First-principles data

Formula, Symmetry, System, Method, Remark, Result
cubic Y2O3, -, "C substitutional on Y (C_Y), at the 24d position, 6 × O at ⟨d⟩ = 2.28 Å", r²SCAN, -, unpaired-electron count n_unp at a net charge of +1 0.0; unpaired-electron count n_unp at a net charge of -1 0.0; unpaired-electron count n_unp at a net charge of -2 1; unpaired-electron count n_unp at a net charge of -3 0.0; μ_C in the PAW sphere at defect charge state q = -2 0.31 μ_B
wurtzite GaN, P63mc, interstitial Ar, r²SCAN, the spin is unsure; a lower state may be missing, unpaired-electron count n_unp at a net charge of +2 0.0; unpaired-electron count n_unp at a net charge of +1 1; unpaired-electron count n_unp at a net charge of 0 0.0; μ_Ar in the PAW sphere at defect charge state q = +1 0.11 μ_B
ferroelectric LiNbO3, R3c, Y on Li's site, r²SCAN, -, unpaired-electron count n_unp at a net charge of +2 0.0; unpaired-electron count n_unp at a net charge of +1 1
diamond cubic Si, Fd-3m, substitutional Mo (Mo_Si), r²SCAN, the spin is unsure, unpaired-electron count n_unp at a net charge of 0 2; unpaired-electron count n_unp at a net charge of -1 1; μ_Mo in the PAW sphere at defect charge state q = 0 1.66 μ_B; μ_Mo in the PAW sphere at defect charge state q = -1 0.85 μ_B
B-Ta2O5, -, Be substitutional on Ta (Be_Ta), r²SCAN, -, unpaired-electron count n_unp at a net charge of +3 0.0; unpaired-electron count n_unp at a net charge of +2 1; unpaired-electron count n_unp at a net charge of +1 0.0; unpaired-electron count n_unp at a net charge of 0 1; unpaired-electron count n_unp at a net charge of -1 0.0; unpaired-electron count n_unp at a net charge of -3 0.0
3R-MoS2, -, "Sn substitutional on S (Sn_S), Wyckoff 3a site, 3-fold coordinated by Mo, mean neighbour distance 2.40 Å", r2SCAN+rVV10, the spin is unsure, unpaired-electron count n_unp at a net charge of -1 1; unpaired-electron count n_unp at a net charge of -2 0.0; μ_Sn in the PAW sphere at defect charge state q = -1 0.17 μ_B
zinc-blende AlAs, -, Si substitutional on Al (Si_Al), r²SCAN, -, unpaired-electron count n_unp at a net charge of +1 0.0; unpaired-electron count n_unp at a net charge of 0 1
ferroelectric LiTaO3, R3c, Al substitutional on Li (Al_Li), r²SCAN, -, unpaired-electron count n_unp at a net charge of +2 0.0; unpaired-electron count n_unp at a net charge of +1 1
ordered Sc0.125Al0.875N, Cm, "Co substitutional on Al (Co_Al), atomically ordered alloy, substitution at the 2a Wyckoff site, 4 neighbouring N atoms, average site–N distance 1.91 Å", r²SCAN, -, unpaired-electron count n_unp at a net charge of +1 5; unpaired-electron count n_unp at a net charge of 0 4; unpaired-electron count n_unp at a net charge of -1 3; unpaired-electron count n_unp at a net charge of -2 2; μ_Co in the PAW sphere at defect charge state q = +1 2.99 μ_B; μ_Co in the PAW sphere at defect charge state q = 0 2.81 μ_B
orthorhombic GeSe, -, Hf substitutional on Ge (Hf_Ge), r2SCAN+rVV10, the spin is unsure, unpaired-electron count n_unp at a net charge of +2 0.0; unpaired-electron count n_unp at a net charge of +1 1; μ_Hf in the PAW sphere at defect charge state q = +1 0.39 μ_B
zinc-blende GaAs, F-43m, Hf substitutional on Ga (Hf_Ga), r²SCAN, -, unpaired-electron count n_unp at a net charge of +1 0.0; unpaired-electron count n_unp at a net charge of 0 1; μ_Hf in the PAW sphere at defect charge state q = 0 0.46 μ_B
wurtzite BeO, P63mc, interstitial B, r²SCAN, the spin is unsure; a lower state may be missing, unpaired-electron count n_unp at a net charge of +1 0.0; unpaired-electron count n_unp at a net charge of 0 1; unpaired-electron count n_unp at a net charge of -1 0.0; unpaired-electron count n_unp at a net charge of -3 0.0; μ_B in the PAW sphere at defect charge state q = 0 0.30 μ_B